Computed values

crystal; space group; theory; net magnetic moment [μB/atom]
lithium hydride LiH; P42/mnm; DFT-PBE; 0.00